Computed values

Cs2Pb2STe2 (space group C2/m), (010) surface, 10.5 Å film; HSE; theoretical band gap E$_g$: 1.78 eV
Ba$_2$Mg$_6$In (space group C2/m, no. 12); GGA-PBEsol; theoretical band gap E$_g$: 0.00 eV
RuCuO$_4$, thin (010)-oriented layer, thickness ≈ 9 Å, indexed as {100} in the underlying tetragonal cell, N substituted for the outermost O; HSE; theoretical band gap E$_g$: 0.00 eV